| compound | symmetry | theory | remark | average electron effective mass [m_e] |
|---|---|---|---|---|
| monoclinic Li$_2$PtO$_3$ | C2/m | BLYP | - | 1.29 |
| tetragonal NaLiGa$_2$Se$_4$ | I-4 | PBEsol | - | 0.23 |
| Na2PbI4 | Cmmm | LDA | - | 0.37 |
| CaP4 | P21/c | PBEsol | doubtful: the gap is so narrow that the bands may be inverted | 0.73 |